Simulation summary

We ran PET-OMAD-S (machine-learned potential) on AgLi2AsS4 [I-42m] and found that its c$_{44}$ is 14.15 GPa, its VRH Poisson's ratio is 0.360, its polycrystalline P-wave velocity is 4.128 km s⁻¹, its v$_{t}$ (polycrystal) is 1.933 km s⁻¹ and its Θ$_{D}$ (elastic) is 237.4 K.
We ran DFT (PBEsol) on Cd2Zn4S3Te3 [P3m1] and found that its c$_{44}$ is 16.04 GPa, its VRH Poisson's ratio is 0.337, its polycrystalline P-wave velocity is 3.937 km s⁻¹, its v$_{t}$ (polycrystal) is 1.953 km s⁻¹ and its Θ$_{D}$ (elastic) is 222.4 K.
We ran PET-OMAD-S (machine-learned potential) on Nb2Ru4Mo3 [P-3m1] and found that its c$_{44}$ is 50.89 GPa, its VRH Poisson's ratio is 0.387, its polycrystalline P-wave velocity is 5.492 km s⁻¹, its v$_{t}$ (polycrystal) is 2.359 km s⁻¹ and its Θ$_{D}$ (elastic) is 321.0 K.
We ran MACE-MPA-0 (machine-learned potential) on Ti$_{2}$Nb$_{5}$ [R$\bar{3}$m] and found that its c$_{44}$ is 26.12 GPa, its VRH Poisson's ratio is 0.439, its polycrystalline P-wave velocity is 4.692 km s⁻¹, its v$_{t}$ (polycrystal) is 1.542 km s⁻¹ and its Θ$_{D}$ (elastic) is 199.8 K.
We ran PET-OMat-S (machine-learned potential) on Mg$_{2}$InSbO$_{6}$ [R3] and found that its c$_{44}$ is 73.28 GPa, its VRH Poisson's ratio is 0.280, its polycrystalline P-wave velocity is 6.738 km s⁻¹, its v$_{t}$ (polycrystal) is 3.727 km s⁻¹ and its Θ$_{D}$ (elastic) is 545.5 K.
We ran DFT (PBEsol) on NaLaOsH$_{6}$ [F$\bar{4}$3m] and found that its c$_{44}$ is 33.83 GPa, its VRH Poisson's ratio is 0.268, its polycrystalline P-wave velocity is 4.229 km s⁻¹, its v$_{t}$ (polycrystal) is 2.381 km s⁻¹ and its Θ$_{D}$ (elastic) is 358.5 K.
When ordered HgS$_{0.25}$Se$_{0.5}$Te$_{0.25}$ [P3m1] is calculated with Stillinger-Weber (force field), the c$_{44}$ is 16.55 GPa, the VRH Poisson's ratio is 0.348, the polycrystalline P-wave velocity is 3.014 km s⁻¹, the v$_{t}$ (polycrystal) is 1.457 km s⁻¹ and the Θ$_{D}$ (elastic) is 159.4 K.
When Sc$_{2}$InY$_{2}$N$_{5}$ [I4mm] is calculated with PET-OMAD-S (machine-learned potential), the c$_{44}$ is 113.9 GPa, the VRH Poisson's ratio is 0.226, the polycrystalline P-wave velocity is 7.389 km s⁻¹, the v$_{t}$ (polycrystal) is 4.394 km s⁻¹ and the Θ$_{D}$ (elastic) is 619.8 K.
We ran PET-OMat-S (machine-learned potential) on KRb2ScCl6 [R-3] and found that its c$_{44}$ is 2.87 GPa, its frequency of the highest optical mode at Γ in the computed cell is 273.0 1/cm, its mixing energy relative to K$_{3}$ScCl$_{6}$ and Rb$_{3}$ScCl$_{6}$ in the R$\bar{3}$ structure is -7.928 meV/atom, its VRH Poisson's ratio is 0.411, its polycrystalline P-wave velocity is 2.825 km s⁻¹ and its v$_{t}$ (polycrystal) is 1.098 km s⁻¹.
We ran PET-OMAD-S (machine-learned potential) on CaNiBN [P4/nmm] and found that its c$_{44}$ is 69.02 GPa, its VRH Poisson's ratio is 0.251, its polycrystalline P-wave velocity is 7.414 km s⁻¹, its v$_{t}$ (polycrystal) is 4.274 km s⁻¹ and its Θ$_{D}$ (elastic) is 626.9 K.
When Ga$_{4}$In$_{2}$PSb$_{5}$ [P3m1] is calculated with MACE-MPA-0 (machine-learned potential), the c$_{44}$ is 18.93 GPa, the VRH Poisson's ratio is 0.297, the Vickers hardness (empirical model) is 3.317 GPa, the polycrystalline P-wave velocity is 3.804 km s⁻¹, the v$_{t}$ (polycrystal) is 2.046 km s⁻¹ and the Θ$_{D}$ (elastic) is 218.2 K.
We ran SevenNet-0 (machine-learned potential) on CaZn$_{2}$AlSi [I$\bar{4}$m2] and found that its c$_{44}$ is 15.41 GPa, its VRH Poisson's ratio is 0.387, its polycrystalline P-wave velocity is 4.645 km s⁻¹, its v$_{t}$ (polycrystal) is 1.995 km s⁻¹ and its Θ$_{D}$ (elastic) is 251.9 K.